Simulation summary

Compound; Symmetry; System; Theory; Local magnetic moment on Ir [μ_B]; Trace of the relaxation volume tensor [Å3]; Nearest Ir–C separation [Å]; Nearest Ir–Al separation [Å]
vanadium aluminum carbide; P6_3/mmc; substitutional iridium impurity at the vanadium site; r2SCAN; 0; 2.0; 2.15; 2.59